Computed values

compound & theory & calculated minimum vertical band gap [eV] \\
\hline
thortveitite-type Sc$_{2}$Si$_{2}$O$_{7}$ & GW (G0W0@PBE) & 7.391 \\